compound	symmetry	method	plasma frequency [eV]	rms Fermi velocity ⟨v_F²⟩^(1/2) [×10⁵ m/s]	resistivity–mean free path product (ρλ) [×10⁻¹⁶ Ω m²]	smallest intraband plasma frequency [eV]	max. plasma freq. [eV]	best-axis ρλ [×10⁻¹⁶ Ω m²]
Pd5Zn	Cmmm	DFT-r2SCAN	5.15	3.82	9.35	4.47	5.91	7.25
Pd4Ag4Au	I4/mmm	DFT-r2SCAN	5.61	7.73	12.7	5.45	5.70	12.5
Al7Pd2La3	#166	DFT-r2SCAN	3.87	5.20	17.8	3.50	4.05	15.9
NiZr2P	#38	DFT-r2SCAN	3.24	3.13	15.1	2.50	4.00	10.3